Simulation summary

## NaHf2VF11 [C2/m, no. 12]
r2SCAN+U results
computed bandgap energy: 2.93 eV

## Cs2GeSe3 [C2/m, no. 12]
r2SCAN+rVV10 results
magnetic moment: 0.00 μB/atom

## MgB2O4 (magnesium metaborate) [C2/c, no. 15]
derived from the RPA on the volume (on r2SCAN's orbitals) results
ρ_RPA: 3.339 g/cm3

## blue gold (AuIn2), (111) surface
r²SCAN results
surface energy γ: 0.65 J/m²

## Y3GaS6 [Cmc2_1, no. 36]
r²SCAN results
magnetic moment: 0.00 μB/atom

## Ag2MgSiSe4 [I-42m]
an optimally tuned hybrid with spin-orbit coupling results
computed bandgap energy: 2.35 eV

## TeCl [C2/m, no. 12]
rev-vdW-DF2 results
ΔEf: -0.46 eV atom⁻¹

## Ca7Ge3N2 [I4/mmm, no. 139]
r²SCAN results
crystal density: 3.11 g/cm3
signed distance to the hull of all other phases (positive above): 110 meV/atom
atomization energy per atom: 3.73 eV atom⁻¹
N(EF): 0.40 per eV per atom

## Li5Mn6O12 [P1, no. 1]
HSE06 results
mean atomic volume: 9.5 A^3/atom

## InSe3 [P1, no. 1]
HSE06 results
computed smallest valence-to-conduction band separation at the same k-point: 1.54 eV

## Ti3CBi [Cmcm]
r²SCAN results
compression modulus: 120 GPa

## ZrMoN2 [Pnma, no. 62]
r²SCAN results
crystal density: 8.11 g/cm3
signed distance to the hull of all other phases (positive above): -34 meV/atom
atomization energy per atom: 6.51 eV atom⁻¹
N(EF): 0.29 per eV per atom

## wolframite-type NiMoO4 [P2/c]
HSE06 results
ΔEf: -1.79 eV atom⁻¹
observed: NiMoO4 (C2/m): formation enthalpy -251.3 kcal/mol (298 K)

## BaAl4S7 [Pmn2_1, no. 31]
diffusion Monte Carlo on cohesion (with LDA's fixed nodes, against r2SCAN) results
diffusion Monte Carlo correction to the cohesive energy: 0.05 eV atom⁻¹

## Sr3Zr2O7 [Ccce, no. 68]
HSE06 results
computed smallest valence-to-conduction band separation at the same k-point: 5.48 eV

## antifluorite lithium sulfide(111) slab [Fm-3m, no. 225]
r2SCAN+rVV10 results
IP: 4.81 eV

## Fe5Co4Ge [C2/m], (101) surface
r²SCAN results
surface energy γ: 2.39 J/m²

## Fe3(SO4)4·2H2O [P21/c]
r2SCAN+U results
compression modulus: 57 GPa

## Y3SiTe2(010) slab [Immm, no. 71]
r2SCAN+rVV10 results
work function Φ: 3.18 eV

## InAsSe3 [Cmc21]
HSE06 results
computed bandgap energy: 1.16 eV

## epsilon-dititanium nitride
r²SCAN results
magnetic moment: 0.00 μB/atom

## KO2 (potassium superoxide) [Immm, no. 71]
r²SCAN results
remark: the magnetic order is undecided
maximum local magnetic moment: 0.32 Bohr magnetons
saturation magnetization: 0.23 T
energy gain of the FM state over the most stable alternative spin configuration: 3.2 meV per magnetic atom

## stannite Cu2ZnSiTe4
HSE06, with r2SCAN's spin-orbit correction results
computed cell absorber Eg: 0.87 eV
observed: band gap 1.47 eV (tetragonal)

## BaMg2S3 [Immm, no. 71], temperature: 1200
PET-MAD, by classical dynamics results
average coefficient of linear thermal expansion between 300 K and 1200 K from MD simulations using a universal machine-learning potential: 19.0 10⁻⁶/K

## BaPtH6 [R-3m, no. 166]
r²SCAN results
mean atomic volume: 12.1 A^3/atom

## LiPtZn3 [P2_13, no. 198]
r²SCAN results
ΔEf: -0.41 eV atom⁻¹

## kieserite (MgSO4·H2O), (111) surface
r2SCAN+rVV10 results
surface energy γ: 0.65 J/m²

## KSbS2 [C2/c], (001) surface
r2SCAN+rVV10 results
surface energy γ: 0.26 J/m²

## half-Heusler HfNiSn [F-43m], (111) surface, no spin
r2SCAN+rVV10 results
surface energy γ: 2.20 J/m²

## K3Cu3P2 [R-3m, no. 166]
r2SCAN+rVV10 results
ΔEf: -0.40 eV atom⁻¹

## KLi2(OH)3 [P2_1/m, no. 11]
r2SCAN+rVV10 results
ΔEf: -1.63 eV atom⁻¹

## Sr2FeAlO6 [P4/mmm]
r2SCANh results
computed bandgap energy: 0.00 eV